compound & symmetry & case & theory & remark & ΔE_sub [eV] \\
\hline
IGZO & R3m, no. 160 & cadmium on the indium site, 1 out of 4 & optPBE-vdW & doubtful: it includes the strain energy of another functional's geometry & 2.7 \\
AlIn2As3 & P63mc, no. 186 & tin on the indium site (site 1 of 2), 1 out of 16 & SevenNet-0 (machine-learned potential) & - & 0.4 \\
CdRaSbF & P4/nmm, no. 129 & arsenic on the antimony site, 1 out of 8 & rMS-RPBEl & doubtful: it includes the strain energy of another functional's geometry & -0.1 \\
Al5CoSc & P4/mmm, no. 123 & iron on the cobalt site, 1 out of 4 & DFT-LDA & doubtful: it includes the strain energy of another functional's geometry & 0.5 \\
Hf2FeIr & Fm-3m & Mn substituting for Fe, 1 in 8 & PET-OMat-S (machine-learned potential) & - & 0.0 \\
TiSi3O8 & P3 & N substituting for O (site 3 of 4), 1 in 24 & r²SCAN & - & 5.7 \\
Nb2Cu3Al & P63/mmc & Zr substituting for Nb, 1 in 12 & r²SCAN & - & -0.4 \\
NiPd3 & I4/mmm, no. 139 & manganese on the nickel site, 1 out of 8 & r²SCAN & - & -1.5 \\
In7NP6 & Cm & Sb substituting for P (site 3 of 3), 1 in 12 & mBEEF & doubtful: it includes the strain energy of another functional's geometry & 0.7 \\
Nb3TiC2P2 & P3m1, no. 156 & selenium on the phosphorus site (next to 3 Nb and 3 Ti), 1 out of 8 & BEEF-vdW & doubtful: it includes the strain energy of another functional's geometry & 0.4 \\
CsHF & C2/m & Cl substituting for F, 1 in 8 & HSE & - & 1.5 \\
L12 Pt3Mn & - & nickel on the platinum site, 1 out of 24 & GGA-PBEsol & - & 0.3 \\